First-principles data

Al (111) [Fm-3m]/B (10-11) [R-3m] stack, coincidence cell 2 | r²SCAN+rVV10 | shortest interatomic distance across the interface 2.13 angstrom
MnPd (001) [P4/mmm]/PbZrO3 (001) [Pbam] stack | r²SCAN+rVV10 | shortest interatomic distance across the interface 2.04 angstrom
Au (111) [Fm-3m]/ZnAl2Se4 (001) [I-4] stack | r²SCAN+rVV10 | shortest interatomic distance across the interface 2.44 angstrom | interfacial dipole shift -0.732 eV
Al (100) [Fm-3m]/RbCl (100) [Fm-3m] stack | r²SCAN+rVV10 | shortest interatomic distance across the interface 2.43 angstrom | interfacial dipole shift 1.22 eV
Ti2AlC (0001) [P63/mmc]/In2Ge2O7 (110) [C2/m] stack | r²SCAN+rVV10 | shortest interatomic distance across the interface 1.98 angstrom | interfacial dipole shift 0.172 eV
Fm-3m Al(111) on P-3m1 Sm2O2S(01-11) | r²SCAN+rVV10 | shortest interatomic distance across the interface 1.83 angstrom | interfacial dipole shift 1.04 eV
P-3m1 Ag2F(10-10) on Fddd SrN6(001) | r²SCAN+rVV10 | shortest interatomic distance across the interface 2.35 angstrom | interfacial dipole shift -0.958 eV
Ar (111) [Fm-3m]/SiC2N4 (111) [Pn-3m] stack | r²SCAN+rVV10 | shortest interatomic distance across the interface 3.29 angstrom